a-Al2O3 with a surface OH coverage of 7.2 per nm², MoO2Cl2 adsorbed on a full inhibitor layer of (dimethylamino)dimethyl(octyl)silane (bound by SiMe2(nOct)(NMe2) + H* → SiC10H23* + C2H7N; 2.7 per nm²), A = 1.11 nm² per cell by optB88-vdW//r2SCAN+rVV10 (remark: not checked against measurements; one patch of a glass that a learned potential made; the slab has a lower form) → energy change on adsorption of the intact molecule (negative if bound) -0.82 eV
a-HfO2 with a surface OH coverage of 6.7 per nm², (cyclopentadienyl)trimethoxohafnium adsorbed on a full inhibitor layer of (dimethylamino)trimethylsilane (bound by SiMe3(NMe2) + H* → SiC3H9* + C2H7N; 2.5 per nm²), less one molecule per cell,, A = 1.19 nm² per cell by r2SCAN+rVV10 (remark: not checked against measurements; one patch of a glass that a learned potential made) → energy change on adsorption of the intact molecule (negative if bound) -1.62 eV
Ru(0001) (clean surface), bis(ethylcyclopentadienyl)ruthenium adsorbed on a full inhibitor layer of (dimethylamino)dimethyl(octyl)silane (bound by SiMe2(nOct)(NMe2) → SiC12H28N* + ½ H2; 1.9 per nm²), A = 1.57 nm² per cell by r2SCAN+rVV10 (remark: not checked against measurements; the inhibitors move aside, over an unknown barrier) → energy change on adsorption of the intact molecule (negative if bound) -0.94 eV
Cu(111) (clean surface), tricarbonyl(trimethylenemethane)ruthenium adsorbed on a full inhibitor layer of (dimethylamino)dimethyl(octyl)silane (bound by SiMe2(nOct)(NMe2) → SiC12H28N* + ½ H2; 1.3 per nm²), less one molecule per cell,, A = 1.48 nm² per cell by r2SCAN+rVV10 (remark: not checked against measurements) → energy change on adsorption of the intact molecule (negative if bound) -1.25 eV
Si(110) at 1 ML H coverage (one H on every top-layer Si), Ge2H6 adsorbed, A = 1.25 nm² per cell by HSE06-D3(BJ)//r2SCAN+rVV10 (remark: not checked against measurements) → energy change on adsorption of the intact molecule (negative if bound) -0.37 eV
clean distorted cubic-phase TaN(100), HfCl4 adsorbed on a full inhibitor layer of bis(dimethylamino)dimethylsilane (bound by SiMe2(NMe2)2 → SiC4H12N* + C2H6N*; 1.3 per nm²), A = 1.54 nm² per cell by rev-vdW-DF2//r2SCAN+rVV10 (remark: not checked against measurements; its electronic state is in doubt; the ideal slab's distortion is peculiar to this cell) → energy change on adsorption of the intact molecule (negative if bound) -1.31 eV
methylated amorphous SiO2 (a model of SiOCH), with 2.8 Si-CH3 and 1.4 OH per nm², carrying the product of O-H* + CoCp2 → O-Co(C5H5)* + CpH, H2 adsorbed, A = 1.45 nm² per cell by ωB97M-V//r2SCAN+rVV10 (remark: not checked against measurements; one patch of a glass that a learned potential made; the precursor's own reaction is doubtful; the slab may have a lower form) → energy change on adsorption of the intact molecule (negative if bound) 0.21 eV
W(110) (clean surface), SiH3(NSi2H6) adsorbed on a full inhibitor layer of aniline (bound by aniline → C6H6N* + ½ H2; 2.7 per nm²), less one molecule per cell,, A = 1.48 nm² per cell by optB88-vdW//r2SCAN+rVV10 (remark: not checked against measurements) → energy change on adsorption of the intact molecule (negative if bound) -3.12 eV
native oxide of Co metal (wurtzite CoO(0001) model, 5.7 bridging OH groups per nm²), bis(acetylacetonato)dicarbonylruthenium adsorbed, A = 1.40 nm² per cell by r2SCAN+rVV10 (remark: not checked against measurements; a lower, reacted state exists) → energy change on adsorption of the intact molecule (negative if bound) -1.05 eV
a-Ta2O5 at 4.7 OH nm⁻² with surface-bound O-Ru(EtCp)* from the Ru(EtCp)(dmpd) + O-H* ligand-exchange step with Hdmpd elimination, H2 adsorbed, A = 1.27 nm² per cell by rev-vdW-DF2//r2SCAN+rVV10 (remark: not checked against measurements; a bond of the adsorbed molecule is much longer than in the gas; one patch of a glass that a learned potential made; the precursor's own reaction is doubtful; the slab has a lower form) → energy change on adsorption of the intact molecule (negative if bound) -0.37 eV
clean TiN(100), bis(ethylcyclopentadienyl)ruthenium adsorbed on a full inhibitor layer of p-toluidine (bound by toluidine → C7H8N* + ½ H2; 5.6 per nm²), A = 1.78 nm² per cell by optB88-vdW//r2SCAN+rVV10 (remark: not checked against measurements) → energy change on adsorption of the intact molecule (negative if bound) -0.75 eV
Cu2O(100) with 5.6 bridging OH per nm² (a model of copper's native oxide), carrying the product of O-H* + Ru(EtCp)(dmpd) → O-Ru(EtCp)* + Hdmpd, H2 adsorbed, A = 1.43 nm² per cell by HSE06-D3(BJ)//r2SCAN+rVV10 (remark: not checked against measurements; its electronic state is in doubt; the precursor's own reaction is doubtful) → energy change on adsorption of the intact molecule (negative if bound) -0.12 eV
Mo(110) (clean surface), (cyclopentadienyl)indium adsorbed on a full inhibitor layer of butanethiol (bound by BuSH → C4H9S* + ½ H2; 5.9 per nm²), less one molecule per cell,, A = 1.54 nm² per cell by rev-vdW-DF2//r2SCAN+rVV10 (remark: not checked against measurements) → energy change on adsorption of the intact molecule (negative if bound) -0.32 eV
disordered RuO2 layer on Ru(0001), with 3.8 OH per nm² (a model of ruthenium's native oxide), carrying the product of MoCl5 → MoCl4* + Cl*, H2 adsorbed, A = 1.57 nm² per cell by optB88-vdW//r2SCAN+rVV10 (remark: not checked against measurements; a structure isn't fully relaxed; its electronic state is in doubt; one patch of a glass that a learned potential made; the precursor's own reaction is doubtful) → energy change on adsorption of the intact molecule (negative if bound) -0.07 eV
amorphous TiO2 with 4.1 OH/nm², functionalized by O-H* + MoO2Br2 → O-MoO2Br* + HBr, H2 adsorbed, A = 1.46 nm² per cell by ωB97M-V//r2SCAN+rVV10 (remark: not checked against measurements; one patch of a glass that a learned potential made; the precursor's own reaction is doubtful) → energy change on adsorption of the intact molecule (negative if bound) -0.11 eV
a-MoO3 surface (4.1 OH nm⁻²) representing the native oxide of molybdenum, bis(ethylcyclopentadienyl)ruthenium adsorbed on a full inhibitor layer of bis(dimethylamino)dimethylsilane (bound by SiMe2(NMe2)2 + H* → SiC4H12N* + C2H7N; 2.0 per nm²), less one molecule per cell,, A = 1.46 nm² per cell by rev-vdW-DF2//r2SCAN+rVV10 (remark: not checked against measurements; one patch of a glass that a learned potential made; the adsorbed precursor is ionized, so this holds only at about one per cell) → energy change on adsorption of the intact molecule (negative if bound) -0.87 eV
β-Si3N4(0001) with 6.0 OH and 6.0 NH per nm², carrying the product of O-H* + Ru(dmpd)2 → O-Ru(dmpd)* + Hdmpd, H2 adsorbed, A = 1.50 nm² per cell by r2SCAN+rVV10 (remark: not checked against measurements; the precursor's own reaction is doubtful; the slab has a lower form) → energy change on adsorption of the intact molecule (negative if bound) -0.30 eV
clean NiSi(010) (Pnma setting, b the shortest axis), tetrakis(ethylmethylamido)hafnium adsorbed, A = 2.26 nm² per cell by r2SCAN+rVV10 (remark: not checked against measurements; the slab has a lower form) → energy change on adsorption of the intact molecule (negative if bound) -3.21 eV
amorphous WO3 with 4.1 OH per nm² (a model of tungsten's native oxide), carrying the product of O-H* + Ru(acac)3 → O-Ru(acac)2* + Hacac, H2 adsorbed, A = 1.46 nm² per cell by r2SCAN+rVV10 (remark: not checked against measurements; one patch of a glass that a learned potential made; the precursor's own reaction is doubtful) → energy change on adsorption of the intact molecule (negative if bound) -0.10 eV